## Hf2TiNi2Pd2P4 (Pm)
hybrid DFT (HSE06) results
computed electronic band gap Eg with SOC included: 0.00 eV

## Sr2GaBiSb (Pmmn, #59)
r2SCAN+rVV10 results
computed electronic band gap Eg with SOC included: 0.00 eV

## ordered NiTe0.5Se0.5 (R3m, #160)
DFT (r2SCAN) results
computed electronic band gap Eg with SOC included: 0.00 eV

## Tl4Tb3YS8 (R-3m)
hybrid DFT (HSE06) results
remark: 4f levels left out
computed electronic band gap Eg with SOC included: 1.97 eV

## Ta4Mn2N (Fd-3m)
DFT (r2SCAN) results
computed electronic band gap Eg with SOC included: 0.00 eV

## BaHfSe3 (P63/mmc, #194)
r2SCAN+rVV10 results
computed electronic band gap Eg with SOC included: 0.00 eV

## Fe2Rh4Pt3 (P-1)
DFT (r2SCAN) results
computed electronic band gap Eg with SOC included: 0.00 eV

## SrTiIr (P4/nmm)
DFT (r2SCAN) results
computed electronic band gap Eg with SOC included: 0.00 eV

## TaV2Au2 (I4/mmm, #139)
DFT (r2SCAN) results
computed electronic band gap Eg with SOC included: 0.00 eV

## CaYPd4Sn2 (P-6m2, #187)
DFT (r2SCAN) results
computed electronic band gap Eg with SOC included: 0.00 eV

## Rb5As2I2 (Cmce, #64)
r2SCAN+rVV10 results
computed electronic band gap Eg with SOC included: 0.00 eV

## La2Au4InSi3 (P-4m2, #115)
DFT (r2SCAN) results
computed electronic band gap Eg with SOC included: 0.00 eV

## HfCuGa (P63/mmc, #194)
DFT (r2SCAN) results
computed electronic band gap Eg with SOC included: 0.00 eV

## La4SiTe2Se (P2/m, #10)
r2SCAN+rVV10 results
computed electronic band gap Eg with SOC included: 0.00 eV

## Sr2Rh3IrGe4 (P-4m2)
DFT (r2SCAN) results
computed electronic band gap Eg with SOC included: 0.00 eV

## CaTiPt2 (P4/mmm, #123)
DFT (r2SCAN) results
computed electronic band gap Eg with SOC included: 0.00 eV

## PrAgSn (P63mc, #186)
DFT (r2SCAN) results
remark: 4f levels left out
computed electronic band gap Eg with SOC included: 0.00 eV

## Ti2TaCu6 (P6/mmm)
DFT (r2SCAN) results
computed electronic band gap Eg with SOC included: 0.00 eV

## Sr2CaAu (Cmcm, #63)
DFT (r2SCAN) results
computed electronic band gap Eg with SOC included: 0.00 eV

## Zn3Ga6Sn (Cmc21, #36)
DFT (r2SCAN) results
computed electronic band gap Eg with SOC included: 0.00 eV

## BaIr2Al9 (P6/mmm)
DFT (r2SCAN) results
computed electronic band gap Eg with SOC included: 0.00 eV

## Pt3Ag2 (R-3m, #166)
DFT (r2SCAN) results
computed electronic band gap Eg with SOC included: 0.00 eV

## CuAg2Au (P4mm)
DFT (r2SCAN) results
computed electronic band gap Eg with SOC included: 0.00 eV

## SrAuSb (I41md, #109)
hybrid DFT (HSE06) results
computed electronic band gap Eg with SOC included: 0.00 eV

## ScZrIrAg (F-43m)
DFT (r2SCAN) results
computed electronic band gap Eg with SOC included: 0.00 eV

## CmAsO3 (P21/m, #11)
DFT (r2SCAN) results
computed electronic band gap Eg with SOC included: 3.06 eV

## SrIrGe2 (Cmcm, #63)
DFT (r2SCAN) results
computed electronic band gap Eg with SOC included: 0.00 eV

## Pa2PuO6 (P-3m1, #164)
DFT (r2SCAN) results
computed electronic band gap Eg with SOC included: 0.00 eV

## Hf4RuRh3 (I4/mmm, #139)
DFT (r2SCAN) results
computed electronic band gap Eg with SOC included: 0.00 eV

## NiHf2S4 (Fd-3m, #227)
hybrid DFT (HSE06) results
computed electronic band gap Eg with SOC included: 0.00 eV

## TiGeTe (P4/nmm, #129)
r2SCAN+rVV10 results
computed electronic band gap Eg with SOC included: 0.00 eV

## Y2HfIr3 (P4/mmm)
DFT (r2SCAN) results
computed electronic band gap Eg with SOC included: 0.00 eV